Simulation summary

r²SCAN predicts that RuB (space group #187) has an average volume per atom of 10.1 A^3/atom. r²SCAN gives CuCdAlS3 (space group Cm) (-2% biaxial strain in the (001) plane) a wavenumber of the lowest-lying optical phonon at the Brillouin zone centre (negative if imaginary) of 56.99 cm⁻¹.